Calculated properties

Within transition-state theory with Eckart tunneling on PW6B95-D3(BJ)//ωB97X-D3(BJ), the gas-phase silylation SiH2I2 + SiH4 → SiH3SiH2I + HI (remark: not checked against measurements) is found to have a log₁₀[k$_{∞}$(100 °C)/(cm³ molec⁻¹ s⁻¹)] of -39.2, a log₁₀[k$_{∞}$(200 °C)/(cm³ molec⁻¹ s⁻¹)] of -33.6, a log₁₀[k$_{∞}$(300 °C)/(cm³ molec⁻¹ s⁻¹)] of -29.8 and a log₁₀[k$_{∞}$(400 °C)/(cm³ molec⁻¹ s⁻¹)] of -27.2.
the Σ5 (430)/(100)[001] asymmetric tilt grain boundary in CsCl-type IrAl was studied in r2SCAN meta-GGA (remark: not checked against measurements), where its E$_{GB}$ equals 1.522 J/m² and its ΔV/A equals 0.51 Å.
The reaction Ru(tmm)(CO)3 → C7H5O3Ru* + H* (by C-H scission; Ru(tmm)(CO)3 = tricarbonyl(trimethylenemethane)ruthenium) on bare Co(0001) (0.84 nm² cell, gas at 10 Pa) was studied in transition-state theory on rev-vdW-DF2//r2SCAN+rVV10 (remark: this method missed its lab check on sticking probabilities; assumes that the H is carried off; the adsorbed molecule has a nearly broken bond; with estimated vibrations), where its log10(r$_{net}$ / s⁻¹) per site at 150 °C, competing reactions neglected equals 4.2, its log10(r$_{net}$ / s⁻¹) per site at 250 °C, competing reactions neglected equals 4.2, its log10(r$_{net}$ / s⁻¹) per site at 350 °C, competing reactions neglected equals 4.1 and its log10(r$_{net}$ / s⁻¹) per site at 450 °C, competing reactions neglected equals 4.1.
Within r2SCAN on HSE06 geometries, a vacancy–Si defect pair (V$_{O}$–Si$_{Hf}$) in monoclinic hafnium(IV) oxide (charge -1, spin 1/2, on the O site with 3 Hf at a mean 2.08 Å, about C1 symmetry, nucleus: O with 1 Si at 1.70 Å and 2 Hf at 2.08 to 2.19 Å, 1.7 Å from the atom with the most spin) is found to have a quadrupolar coupling constant χ of oxygen-17 of -2.94 MHz and a spin density integrated over the atom's Voronoi cell of 0.041 electrons.
gaseous MgMeCl (name: chloro(methyl)magnesium) was studied in ωB97M-V without VV10//ωB97X-D3(BJ) (remark: not checked against measurements), where its orientationally averaged static electronic polarizability equals 7.96 Å^3.
Within rev-vdW-DF2, Rh_3 on hydroxylated α-Al$_{2}$O$_{3}$(0001) (15.3 bridging OH nm⁻²) (minimum-energy configuration found, non-reacted with the surface) (remark: the same calculation in r2SCAN+rVV10 missed its lab check; a cluster changed between flat and heaped in this method; the flat form isn't level) is found to have a binding energy per atom relative to isolated adatoms (positive = bound) of 1.52 eV, a single-atom removal energy, referenced to an isolated adatom on the surface of 2.59 eV, an E$_{f}$/atom, referenced to the bulk metal of 3.22 eV and an E$_{b}$ = (E$_{slab}$ + n E$_{atom}$ − E$_{cluster}$/slab)/n of 2.90 eV.
A Mo atom (in ClMoO2; bonded to 2 O and Cl, and to O of the surface) of reacted MoO2Cl2 (split into ClMoO2 (on O and Ru) and Cl (on Ru)) on Ru(0001) slab with an ordered (2×2) overlayer of O adatoms in threefold hcp positions (¼ monolayer) (0.99 nm⁻² coverage) was studied in r2SCAN ΔSCF on r2SCAN+rVV10 geometries (remark: its lab check passed, but had no case like this; its calibration, in a metal, may not carry over; other products may be lower; less sure for a transition metal in a compound), where its E$_{B}$(Mo 3d5/2) (E$_{F}$ = 0, calibrated to one experimental line) equals 229.93 eV.
O-site P (P$_{O}$) in rhombohedral lithium metaniobate (space group R3c) was studied in HSE06 hybrid DFT (remark: the host's gap is unsure; not checked against measurements), where its trap level E$_{t}$ − E$_{v}$ (-1/+3) equals 4.08 eV and its trap depth E$_{c}$ − E$_{t}$ (-1/+3) equals 1.15 eV.
The reaction O-H* + APTES → O-Si(OEt)2(C3H8N)* + EtOH (APTES = (3-aminopropyl)triethoxysilane) on amorphous SiO$_{2}$ film surface with an areal OH density of 4.1/nm² (1.45 nm² supercell, gas pressure 10 Pa) was studied in transition-state theory on ωB97M-V//r2SCAN+rVV10 (remark: r2SCAN+rVV10 missed its lab check on sticking probabilities; a lower path may exist; one patch of a glass that a learned potential made; the slab has a lower form; with estimated vibrations), where its Arrhenius parameter E$_{a}$ for the rate constant from the adsorbed state at 250 °C equals 1.22 eV, its log10(k/s⁻¹) from the adsorbed state at 250 °C equals 1.1, its log k$_{b}$ (base 10, backward reaction, s⁻¹) at 250 °C equals 5.7 and its log10 of the fraction of impinging molecules that react at 250 °C equals -4.5.
Within PBE0-D3(BJ)//ωB97X-D3(BJ), the gas-phase dissociative electron attachment e⁻ + W(OH)4 → W(OH)3 + OH⁻ (remark: not checked against measurements; a ground state's spin is unsure) is found to have a thermochemical onset at 0 K of 2.64 eV.
An O atom (bonded to 1 In, 1 Ga and 1 Zn at 1.86 to 2.08 Å) in amorphous InGaZnO4 (cooled at 270 K/ps) (defect-free, quenched sample 7) was studied in HSE06 on r2SCAN geometries (remark: such values missed their lab check; a learned potential made the glass), where its ¹⁷O quadrupole coupling constant (C_Q) equals 5.38 MHz.
A freestanding 0.94-nm-thick (110)-oriented thin film of columbium (Nb) (space group Im-3m) (4-atomic-layer-thick film) was studied in RPBE on rescaled r2SCAN geometries, where its electronic density of states at the Fermi energy, N(E$_{F}$) equals 1.38 states/(eV atom).
gaseous PH2(CF3) (name: (trifluoromethyl)phosphine) was studied in ωB97M-V without VV10//ωB97X-D3(BJ), where its permanent dipole moment equals 1.96 D.
the reaction Rh(CH2CHCH2)* + O* → Rh* + CH2CH(CH2)O* on Rh(211) was studied in harmonic transition-state theory on optB88-vdW//rev-vdW-DF2 (remark: the same calculation in rev-vdW-DF2 missed its lab check on barriers), where its log₁₀(k$_{1}$/s⁻¹), forward step, per site with θ = 1 for each adsorbed reactant, T = 200 °C equals -7.7, its log₁₀(k$_{1}$/s⁻¹), forward step, per site with θ = 1 for each adsorbed reactant, T = 300 °C equals -4.2, its log₁₀(k$_{1}$/s⁻¹), forward step, per site with θ = 1 for each adsorbed reactant, T = 400 °C equals -1.8 and its log10(k$_{rev}$/s⁻¹) at 300 °C, per site at unit coverages equals 8.4.
Within r2SCAN meta-GGA, interstitial H diffusion in diamond-cubic germanium (path: the lowest for long-range travel, charge +1) (remark: this method missed its lab check) is found to have a migration barrier at a hydrostatic volumetric strain of -1.5% of 0.559 eV, a migration barrier at a hydrostatic volumetric strain of +1.5% of 0.628 eV, a migration energy at -2% biaxial strain in the (001) plane for the most favorable orientation of 0.518 eV, a migration energy at +2% biaxial strain in the (001) plane for the most favorable orientation of 0.625 eV, a migration energy at -1% strain under uniaxial stress along [110], most favorable orientation of 0.590 eV and a migration energy at +1% strain under uniaxial stress along [110], most favorable orientation of 0.612 eV.
Er-doped tetragonal (P42/nmc) HfO$_{2}$ with Er on 6.25% of cation sites and compensating vacancies on 1.56% of O sites (polar-phase (111) in-plane lattice, ε$_{∥}$ = +2%, this phase in its lowest-energy epitaxial orientation, single quasirandom Hf$_{30}$Er$_{2}$O$_{63}$ supercell) was studied in r2SCAN+rVV10 (remark: not checked against measurements; the tetragonal cell is distorted, and is tetragonal only on average), where its mean optical dielectric constant equals 4.66.